DFT results

At the r²SCAN ΔSCF on r²SCAN+rVV10 geometries level, a surface In atom (bonded to 3 O, and to O of the adsorbate; 4.2 Å below the adsorbate-free surface's top heavy atom) beside adsorbed atomic O on bare a-InGaZnO₄ (surface concentration Γ = 0.86 nm⁻²) (remark: its lab check passed, but had no case like this; one small patch, and a learned potential made the glass; its calibration, in a metal, may not carry over; a bond of the surface opens) shows a BE(In 3d5/2) relative to E_vac of the surface prior to adsorption (single-line experimental calibration) of 450.51 eV. At the r²SCAN+rVV10 level, the reaction [C4H9O3P]H* + Ru(EtCp)2 → [C4H9O3P]Ru(EtCp)* + EtCpH (Ru(EtCp)2 = bis(ethylcyclopentadienyl)ruthenium) at a full inhibitor layer of butylphosphonic acid (bound by BuPO3H2 + OH* → PC4H10O3* + H2O; 4.7 per nm²) on amorphous Ta₂O₅ with 4.7 OH per 100 Å² of surface (cell footprint 1.27 nm²) (remark: not checked against measurements; from a constrained structure, not a true saddle; one patch of a glass that a learned potential made; the slab has a lower form) shows a transition-state energy relative to the separated reactants of 5.35 eV and a barrier height measured from the adsorbed state of 6.08 eV. At the optB88-vdW//r²SCAN+rVV10 level, the reaction Ru(tmm)(CO)3 → C7H5O3Ru* + H* (by C-H scission; Ru(tmm)(CO)3 = tricarbonyl(trimethylenemethane)ruthenium) at a full inhibitor layer of butanal (bound by butanal → C4H7O* + ½ H2; 3.8 per nm²), less one molecule per cell, on clean ruthenium (0001) surface (cell footprint 1.57 nm²) (remark: not checked against measurements; an unconfirmed saddle; the inhibitors move aside, over an unknown barrier) shows a transition-state energy relative to the separated reactants of -0.04 eV, a barrier height measured from the adsorbed state of 0.59 eV and a change in transition-state energy due to the inhibitor (inhibited − uninhibited, most favorable site on each) of 2.68 eV. At the binary-encounter-Bethe (BEB) theory on Hartree-Fock orbitals with an ωB97M-V threshold level, gaseous CH2I (name: iodomethyl radical) (remark: not checked against measurements) shows a total electron-impact ionization cross section Q_ion(10 eV) of 0.205 Å², a total electron-impact ionization cross section Q_ion(12 eV) of 0.973 Å², a total electron-impact ionization cross section Q_ion(15 eV) of 2.25 Å², a total electron-impact ionization cross section Q_ion(20 eV) of 4.15 Å², a total electron-impact ionization cross section Q_ion(30 eV) of 6.43 Å² and a total electron-impact ionization cross section Q_ion(50 eV) of 7.88 Å². At the HSE level, an O(C)-V(C) pair in diamond (C) (charge state 0, S = 1, approximately C_3v symmetry) (remark: such values missed their lab check; not corrected for spin contamination) shows a ZFS parameter D (spin-spin only) of 3465 MHz and an absolute value of the rhombic ZFS parameter E (spin-spin part) of 0.00 MHz. At the binary-encounter-Bethe (BEB) theory on Hartree-Fock orbitals with an ωB97M-V threshold level, gaseous ClNO2 (name: nitryl chloride) (remark: not checked against measurements) shows a total electron-impact ionization cross section Q_ion(200 eV) of 5.64 Å², a total electron-impact ionization cross section Q_ion(500 eV) of 3.51 Å² and a total electron-impact ionization cross section Q_ion(1000 eV) of 2.18 Å². At the RPBE//rev-vdW-DF2 level, acac adsorbed on Si-terminated CoSi2(111) (acac: acetylacetonate) (remark: the same calculation in rev-vdW-DF2 missed its lab check) shows a formation energy relative to CH₄(g), H₂O(g) and H₂(g) of 6.26 eV. At the scalar-relativistic r²SCAN level, a single gas-phase pair of neutral Zr and Sb atoms (lowest electronic state found, classical scattering, repulsive part of the potential, vs. center-of-mass energy) (remark: not checked against measurements) shows a transport cross section at 100 eV of 5.49 Å², a transport cross section at 300 eV of 3.41 Å², a transport cross section at 1000 eV of 1.87 Å² and a transport cross section at 3000 eV of 1.01 Å². According to rev-vdW-DF2//r²SCAN+rVV10, HfCl4 adsorbed on a full inhibitor layer of 1,3-dimethylimidazol-2-ylidene (bound by IMe → C5H7N2* + ½ H2; 3.4 per nm²) on clean tungsten (110) surface (cell footprint 1.48 nm²) (remark: not checked against measurements) has a molecular adsorption energy (negative if bound) of -0.59 eV. According to collision-limit rate theory on CCSD(T)//ωB97X-D3(BJ), the gas-phase ligand-exchange reaction CoCl₂ + Al(CH₃)₃ → Co(CH₃)Cl + Al(CH₃)₂Cl (remark: not checked against measurements; no saddle was found, and the real rate may be far lower; the pair may be trapped as a complex) has an upper bound on log10(k∞/cm³ molecule⁻¹ s⁻¹) at 100 °C of -9.5, an upper bound on log10(k∞/cm³ molecule⁻¹ s⁻¹) at 200 °C of -9.4, an upper bound on log10(k∞/cm³ molecule⁻¹ s⁻¹) at 300 °C of -9.4 and an upper bound on log10(k∞/cm³ molecule⁻¹ s⁻¹) at 400 °C of -9.4. According to r²SCAN, an O vacancy near the interface of GeO2 on Ge(001) (5.1 Å into the amorphous GeO2 from interface 2, total charge 0, reaction: Ge-Ge + H2 → Ge-H + H-Ge) (remark: one path at one site in one model; may include a change elsewhere in the stack; not checked against measurements) has a forward barrier height of 1.54 eV, an Ea,rev of 2.44 eV and an energy of reaction (final minus initial state) of -0.90 eV. At the r²SCAN level, an O vacancy near the interface of HfO₂/SiO₂ on Si(001) (in amorphous HfO₂, 1.1 Å from the first SiO₂/HfO₂ interface (interface 2), site coordinated by 3 Hf) (remark: one site in one model; a metastable level in HSE06; not converged with the cell's size; a lower structure may be missing; the same calculation in HSE06 missed its lab check) shows a (+2/+1) charge transition level above the Si VBM of 0.71 eV.